First-principles data

| Crystal | Case | Functional | Remark | Arrhenius activation energy of the surface reaction starting from the adsorbed state at 250 °C [eV] | log10[k(250 °C)/s⁻¹] for the adsorbed precursor state reacting | log kb (base 10, backward reaction, s⁻¹) at 250 °C | Activation energy from the local Arrhenius slope for gaseous product desorption at 250 °C [eV] | lg(k_des/s⁻¹) for gaseous product desorption, T = 250 °C | log10 of the reactive sticking coefficient at 250 °C |
|---|---|---|---|---|---|---|---|---|---|
| amorphous HfO2 (6.7 OH per nm²) with Mo(NMe2)4 chemisorbed at a surface O-H site as O-Mo(NMe2)3* after loss of one dimethylamine molecule | reaction Mo(NMe2)3* + H2 → MoH(NMe2)2* + HNMe2, in-plane cell area 1.19 nm², pressure of the gas 10 Pa | transition-state theory on optB88-vdW//r2SCAN+rVV10 | not checked against measurements; one patch of a glass that a learned potential made; the precursor's own reaction is doubtful | 0.78 | 3.8 | 7.2 | 0.64 | 11.0 | -9.5 |